First-principles data

Calculations on the reaction H2* + O* → OH* + H* on Ru(10-11) with RPBE//rev-vdW-DF2 yield an activation energy relative to the separately adsorbed reactants of 1.07 eV.
With optB88-vdW//rev-vdW-DF2, we obtain for the reaction AlH(CH3)2* + CoCl2* → AlH(CH3)2Cl* + CoCl* on Al/Co-terminated CoAl(110) (remark: the same calculation in rev-vdW-DF2 missed its lab check; the program warned about an electronic state; close to its periodic image, so may depend on the cell's size; only an estimate, as no saddle converged; further bonds break past the saddle) an activation energy relative to the separately adsorbed reactants of 0.19 eV.
With rev-vdW-DF2, we obtain for the elementary step NH3* + F* → NH2* + HF* on Al/Rh-terminated RhAl(110) (remark: this method missed its lab check; a lower minimum lies just before the saddle) an activation energy relative to the separately adsorbed reactants of 1.06 eV.
With rev-vdW-DF2, we obtain for the reaction TiF4* + Si* → TiF3* + SiF* on Si-terminated C54-TiSi2(111) precovered with 8.8 Si per nm² (surface cell area 1.36 nm²) (remark: this method missed its lab check on clean surfaces' barriers; the barrier may be too low, as DFT didn't follow the whole path; DFT didn't follow the whole path) an activation energy relative to the separately adsorbed reactants of 0.28 eV and a reverse Ea relative to isolated adsorbed products of 0.43 eV.